With PET-OMat-S (machine-learned potential), we obtain for ZnPdPt<sub>2</sub>Mg<sub>4</sub> (space group R-3m, rhombohedral) a ΔE<sub>f</sub> of -0.67 eV per atom.
Calculations on LaIr2In9 (space group P6/mmm) with HSE06 (remark: doubtful: it includes the strain energy of another functional's geometry) yield a ΔE<sub>f</sub> of -0.32 eV per atom.
With PET-OMat-S+D3(BJ) (machine-learned potential), we obtain for ZrCdTlKS<sub>4</sub> (space group I222, orthorhombic) a ΔE<sub>f</sub> of -1.10 eV per atom.
Calculations on InCu<sub>4</sub>Li (space group F-43m, cubic) with r2SCAN yield a ΔE<sub>f</sub> of -0.11 eV per atom.
Calculations on Ga<sub>2</sub>Lu (space group P6/mmm, hexagonal) with PET-MAD-S 1.6 (machine-learned potential) (remark: doubtful: it relaxed to a cell whose proportions differ from the given one's by over 8%) yield a ΔE<sub>f</sub> of -0.63 eV per atom.
Calculations on CsNa2VSe4 (space group I-42m) with LDA (remark: doubtful: it includes the strain energy of another functional's geometry) yield a ΔE<sub>f</sub> of -0.90 eV per atom.
Calculations on Tl<sub>2</sub>MgSe<sub>4</sub> (space group P-42m, tetragonal) with PET-OMat-S (machine-learned potential) yield a ΔE<sub>f</sub> of -0.46 eV per atom.
With LDA, we obtain for NbTaZnBa<sub>3</sub>O<sub>9</sub> (space group P3m1, trigonal) (remark: doubtful: it includes the strain energy of another functional's geometry) a ΔE<sub>f</sub> of -3.25 eV per atom.